First-principles data

HCl/porous graphene (one molecule, free-standing sheet, fused two-ring C10 unit removed, 8 rim atoms with one H each); transition-state theory on r2SCAN+rVV10 (remark: not checked against measurements; rough, by a factor of ten or more; no tunnelling); log10 of the rate of crossing the barrier through the sheet in s⁻¹ (per opening, from the gas at 1 bar, 25 °C): 1.7; log10 of the prefactor for crossing the barrier through the sheet in s⁻¹ (per opening, from the gas at 1 bar, 25 °C): 4.9; log10 of the rate of crossing the barrier through the sheet in s⁻¹ (per opening, from the gas at 1 bar, 400 °C): 4.0; log10 of the prefactor for crossing the barrier through the sheet in s⁻¹ (per opening, from the gas at 1 bar, 400 °C): 5.5
one Cl atom on free-standing monolayer h-BN with a divacancy; transition-state theory on HSE06-D3(BJ) on r2SCAN+rVV10 geometries (remark: not checked against measurements; bonds of the sheet break open; only between two bound sites, not for getting free; leaving the opening costs more; rough, by a factor of ten or more; no tunnelling); log10 of the rate of crossing the barrier through the sheet in s⁻¹ (from where it lands, 25 °C): -0.1; log10 of the rate of crossing the barrier through the sheet in s⁻¹ (from where it lands, 400 °C): 6.9